crystal & space group & method & result \\
\hline
Bi4 In5 Sn2 & #10 & r²SCAN+rVV10 & 5s orbital population per In atom (occupied states) 1.3; E$_F$-referenced center of mass of the occupied In 5s partial DOS -5.00 eV; 5p orbital population per In atom (occupied states) 1.7; 5s orbital population per Sn atom (occupied states) 1.5; E$_F$-referenced center of mass of the occupied Sn 5s partial DOS -6.96 eV; 5p orbital population per Sn atom (occupied states) 2.5 \\
Y3Cu11Si4 & P63/mmc & r2SCAN meta-GGA & shortest Cu–Si bond length 2.35 Å; shortest Y–Si bond length 2.88 Å \\
Ag5 La4 Sb7 & #121 & r²SCAN+rVV10 & 5d orbital population per La atom (occupied states) 2.2; E$_F$-referenced center of mass of the occupied La 5d partial DOS -2.53 eV; 4f orbital population per La atom (occupied states) 0.2; E$_F$-referenced center of mass of the occupied La 4f partial DOS -1.52 eV; 4d orbital population per Ag atom (occupied states) 9.8; E$_F$-referenced center of mass of the occupied Ag 4d partial DOS -4.92 eV \\
Mg4 N12 O1 P6 & #217 & r2SCAN meta-GGA & 3p orbital population per P atom (occupied states) 1.4; normalized first moment of the occupied P 3p projected density of states about the VBM -6.50 eV; 2p orbital population per O atom (occupied states) 5.5; normalized first moment of the occupied O 2p projected density of states about the VBM -2.59 eV; 2p orbital population per N atom (occupied states) 4.5; normalized first moment of the occupied N 2p projected density of states about the VBM -3.23 eV \\
Ga1 Ir1 Zr4 & #97 & r2SCAN meta-GGA & EFG V$_{zz}$ (Zr) 8.04 ×10²¹ V/m²; η$_Q$(Zr) 0.62; magnitude of e²qQ/h at the Zr site 34.2 MHz; highest-frequency Zr NQR line 9.64 MHz; EFG V$_{zz}$ (Ga) 4.65 ×10²¹ V/m²; η$_Q$(Ga) 0.00 \\
Co3 Ni1 Te8 & #12 & r²SCAN+rVV10 & V/N 23 Å³/atom \\
Ni1 Pd4 Pt1 & #12 & r2SCAN meta-GGA & size of the spin moment per nickel atom with spin-orbit interaction included 1.25 μB; size of the spin moment per palladium atom with spin-orbit interaction included 0.31 μB; size of the spin moment per platinum atom with spin-orbit interaction included 0.31 μB; total m$_s$ (with SOC) 2.66 μB per formula unit \\
F6 Lu1 Ti1 & #71 & r²SCAN+U & convex hull distance ΔE$_{hull}$ 42 meV/atom; ρ 4.04 g cm⁻³ \\
Li2 Mg3 Mn1 O6 & #12 & r²SCAN+U & net magnetization 0.2 μB per atom \\
Fe1 Ir1 K2 O6 & #225 & r²SCAN+U & Re(ε) at 633 nm 3.5; ε″(633 nm) 6.8 \\
In1 Pd3 Sr2 & #194 & r2SCAN meta-GGA & lightness in the CIE L*a*b* color space 75; CIELAB a* (+ red, − green) 5; CIE b* -2; C*$_{ab}$ 6 \\
Ir4 Sn3 Sr2 Zn1 & #115 & r2SCAN meta-GGA & ε$_2$^inter(3 eV) 9.3; ε$_2$^inter(5 eV) 4.8 \\